1. MoTe₂, 2D sheet, +0.8% equibiaxial in-plane strain: mBEEF work function Φ 4.9 eV
2. tetragonal MgTaPtAu (I-4m2, no. 119): PET-OMat-S (machine-learned potential) K0 125 GPa